{"compound": "a-HfO2/a-SiO2 between TiN(001) electrodes with 1.7 extra O atoms per nm²", "system": "added O atom (bonded to 1 Ti at 2.02 Å and 2 Hf at 2.08 to 2.09 Å; 2.0 Å into the amorphous HfO2 from the electrode's outer plane) at interstitial O (2.0 Å into the amorphous HfO2 from the electrode's outer plane) in a stack", "method": "PBEsol ΔSCF on r2SCAN geometries", "remark": "atoms' shifts narrowly missed their lab check; one small model of the interface; includes a wider rearrangement of the stack; atoms move off their sites; the shift's zero is unsure by a few tenths of an eV", "core-level O 1s binding-energy shift (relative to the mean line 3 to 5.5 Å from the metal in the amorphous HfO2 without the defect) [eV]": -0.72, "initial-state part of the O 1s shift (relative to the mean line 3 to 5.5 Å from the metal in the amorphous HfO2 without the defect) [eV]": -0.38, "final-state (screening) part of the O 1s shift (relative to the mean line 3 to 5.5 Å from the metal in the amorphous HfO2 without the defect) [eV]": -0.34}